r2SCAN+U run on Mn2F5 in Cmcm finished: highest magnetic moment on any atom = 4.07 μ_B, J_s = 0.00 T, lowest energy among non-FM spin configurations, referenced to FM = -8 meV per magnetic atom
r²SCAN run on BaHgO2 in R-3m finished: calculated lowest direct bandgap = 3.08 eV
HSE run on LiAg2I3 in Cmme finished: calculated lowest direct bandgap = 3.00 eV
r2SCAN+rVV10 run on SrBi2O4 in I4/mmm finished: average volume per atom = 17 Å³ per atom
r²SCAN run on MgCoNiGa in F-43m finished: net spin moment = 0.0 Bohr magnetons per atom
r2SCAN+rVV10 run on AgTcCl6 in Pc finished: average volume per atom = 23 Å³ per atom
r²SCAN run on Pt8Ga3Ge in Pm finished: average volume per atom = 15 Å³ per atom
r2SCAN+U run on Sr3V2Re2O12 in P4mm finished: ρ = 6.64 g/cc, Fermi-level density of states = 0.401 per eV per atom